DFT results

Ni10Ag2ZnSb3 (P4mm, No. 99), middle pair; DFT-HSE06 (remark: doubtful: it includes the strain energy of another functional's geometry); defect–defect interaction energy (negative if attractive): -1.201 eV
Fe3Ni5 (Cmmm, No. 65), substitutional molybdenum on the iron site (next to 4 Fe and 8 Ni), sublattice concentration 1/12; DFT-r2SCAN (remark: doubtful); N(E) within ~0.4 eV of EF: 0.679 states/eV per atom; spin polarisation in the vicinity of the Fermi level: -50.03 %; net μ_spin per cell: 44.92 μB; largest on-site spin moment: 3.107 μB